DFT results

According to SevenNet-l3i5 (machine-learned potential), tI16-B2CO has an average volume per atom of 6 A^3/atom.
According to HISS, CoNi3Fe2 [No. 10] (remark: doubtful: it relaxed to a cell whose proportions differ from the given one's by over 8%) has an average volume per atom of 12 A^3/atom.
At the PET-OMAD-S (machine-learned potential) level, Zn2SnSiAs4 [I-42m] (-0.8% biaxial strain in the (001) plane) shows an average volume per atom of 23 A^3/atom.
According to PBEsol, CsAg2Br3 [No. 71] has an average volume per atom of 31 A^3/atom.